Computed values

Calculations on Zn4SSePo2 (I-42m) (+3% uniaxial strain along [110]) with r2SCAN yield an energy difference ΔE with respect to the unstrained lattice of 4.667 meV per atom and a uniaxial stress (+ tensile, − compressive) of 1.900 GPa.

Calculations on C4H16Cl6N2Pt (Immm, No. 71) (-2.4% [100] uniaxial strain) with r2SCAN+rVV10 yield an energy difference ΔE with respect to the unstrained lattice of 0.541 meV per atom and a uniaxial stress (+ tensile, − compressive) of -0.580 GPa.

With PET-OMat-S (machine-learned potential), we obtain for CrRh5 (P4/mmm, No. 123) (-1.2% [100] uniaxial strain) an energy difference ΔE with respect to the unstrained lattice of 2.502 meV per atom and a uniaxial stress (+ tensile, − compressive) of -4.987 GPa.

With CHGNet 0.3.0 (machine-learned potential), we obtain for alpha-AgGaO2 (uniaxial strain ∥ [0001]: +1.6%, transverse dimensions constant) an energy difference ΔE with respect to the unstrained lattice of 3.022 meV per atom and a uniaxial stress (+ tensile, − compressive) of 4.992 GPa.

With r2SCAN, we obtain for chalcopyrite CuGaS2 (I-42d) (-3.6% biaxial strain in the (110) plane, other dimensions held) an energy difference ΔE with respect to the unstrained lattice of 34.04 meV per atom and an average in-plane stress (tensile positive) of -8.620 GPa.

Calculations on hexagonal InGaO3 (P6_3/mmc, No. 194) (strained +2.25% in shear between [1-100] and [0001]) with SOGGA yield an energy difference ΔE with respect to the unstrained lattice of 1.685 meV per atom and a shear stress component of 2.084 GPa.

With LDA, we obtain for pyrite-type PbO2 (Pa-3, No. 205) (+1% [111] uniaxial strain) an energy difference ΔE with respect to the unstrained lattice of 0.658 meV per atom and a uniaxial stress (+ tensile, − compressive) of 1.917 GPa.

With PBEsol, we obtain for Ba2BiBr (R-3m, No. 166) (biaxially strained by -1% in the (0001) plane) an energy difference ΔE with respect to the unstrained lattice of 0.994 meV per atom and an average in-plane stress (tensile positive) of -0.367 GPa.

Calculations on chalcopyrite AgAlS2 (I-42d) (-2% biaxial strain in the (100) plane) with AM05 yield an energy difference ΔE with respect to the unstrained lattice of 3.728 meV per atom and an average in-plane stress (tensile positive) of -1.400 GPa.

With PET-MAD-S 1.6 (machine-learned potential), we obtain for CV2 (P-3m1, No. 164) (+2.4% [0001] uniaxial strain) an energy difference ΔE with respect to the unstrained lattice of 8.215 meV per atom and a uniaxial stress (+ tensile, − compressive) of 9.886 GPa.

With PBEsol, we obtain for Sc5Ge3 (P6_3/mcm, No. 193) (biaxially strained by +3% in the (0001) plane) an energy difference ΔE with respect to the unstrained lattice of 25.07 meV per atom and an average in-plane stress (tensile positive) of 6.452 GPa.

With PBEsol, we obtain for Mg2LaTaO6 (R-3, No. 148) (+2% [11-20] uniaxial strain) an energy difference ΔE with respect to the unstrained lattice of 3.251 meV per atom and a uniaxial stress (+ tensile, − compressive) of 4.263 GPa.

Calculations on AuCuFe2O4 (P-6m2) (+1.2% biaxial strain in the (0001) plane) with PET-OMat-S (machine-learned potential) yield an energy difference ΔE with respect to the unstrained lattice of 2.452 meV per atom and an average in-plane stress (tensile positive) of 2.592 GPa.

Calculations on tetragonal copper nitroprusside (FeCuC5N6O) (biaxially strained by -0.8% in the (110) plane) with MACE-MPA-0 (machine-learned potential) yield an energy difference ΔE with respect to the unstrained lattice of 0.461 meV per atom and an average in-plane stress (tensile positive) of -0.466 GPa.

With rigid-ion Morse (force field), we obtain for scheelite ZrGeO4 (biaxially strained by -1% in the (001) plane) an energy difference ΔE with respect to the unstrained lattice of 4.088 meV per atom and an average in-plane stress (tensile positive) of -6.329 GPa.

With CHGNet 0.3.0 (machine-learned potential), we obtain for Al4Se4TeS (Pmm2, No. 25) (+3% biaxial strain in (100), no Poisson relaxation) an energy difference ΔE with respect to the unstrained lattice of 5.583 meV per atom and an average in-plane stress (tensile positive) of 0.996 GPa.